Within rVV10, PbCdO2 [Pmm2, no. 25] (at 8 GPa) is found to have a direction-averaged hole mass mh (harmonic mean) of 0.592 m0.
Be4CsP3 [P4/mmm, no. 123] was studied in MACE-MPA-0 (machine-learned potential), where its mean atomic volume equals 17 Å3/atom.
Within PBEsol, Ni15Mn [Pm-3m, no. 221] is found to have a magnetization M of 0.6 μ_B/atom.
TaNbAl6 [P4/mmm] was studied in r2SCAN, where its lattice constant a equals 3.835 angstrom, its lattice parameter c equals 8.542 angstrom, its density equals 5.761 g/cm^3 and its mean distance to the closest neighbouring atom equals 2.711 angstrom.
Within PET-OMat-S (machine-learned potential), Zr4C3P [R-3m, no. 166] (remark: without LO-TO splitting) is found to have a top zone-centre optical mode of 598 cm⁻¹.
Within SOGGA11, Al3Cr [I4/mmm, no. 139] (remark: not the ground state) is found to have a mean density of states in a window of roughly ±0.2 eV centred on EF of 0.596 states/eV per atom, a near-EF spin polarization of 27.58 % and a maximum atom-resolved spin moment of 1.810 μB.
Within PET-MAD-S 1.6 (machine-learned potential), Cu4AuHf [F-43m, no. 216] is found to have a bulk modulus B0 of 149 GPa.
Within r2SCAN, YSc2Pb4 [Immm] is found to have a mean atomic volume of 28 Å3/atom.
Xe [Im-3m, no. 229] was studied in r2SCAN+D3(BJ), where its me* equals 0.41 m0.
Ca2IrInO6 [C2/m] was studied in r2SCAN (remark: doubtful: two programs disagree under PBEsol), where its near-EF spin polarization equals -99.91 %.
Within MACE-MPA-0 (machine-learned potential), In9Ir2Ca [P6/mmm, no. 191] is found to have a modulus of rigidity (Hill average) of 16.19 GPa, a Young's modulus (Voigt–Reuss–Hill average) of 44.24 GPa, an elastic constant C11 of 89.37 GPa, an elastic constant C12 of 67.97 GPa, an elastic constant C13 of 38.67 GPa and an elastic constant C33 of 57.79 GPa.
Within r2SCAN, PdNaCsSi2 [P-6m2, no. 187] is found to have a direction-averaged hole mass mh (harmonic mean) of 0.455 m0, a modulus of rigidity (Hill average) of 8.55 GPa, a Young's modulus (Voigt–Reuss–Hill average) of 22.73 GPa and a Voigt-Reuss-Hill Poisson ratio ν_VRH of 0.329.